First-principles data

| compound | space group | method | result |
|---|---|---|---|
| tetragonal Ca2CuPd3Sb4 | P-4m2 | DFT-r2SCAN | density 7.05 g/cc |
| orthorhombic Ca2Ni3Si5 | Ibam | DFT-r2SCAN | real part of the relative permittivity at 633 nm -2.8; imaginary relative permittivity (2nk) at 633 nm 12 |